We ran DD-RSH-CAM on O on N's site in β-Si3N4 in P63/m (on the 2c site with 3 Si neighbours at a mean 1.73 Å) and found that its d$_{min}$(O–Si), q = -1 is 1.62 Å and its Δr(O) from the lattice site, q = -1 is 0.24 Å.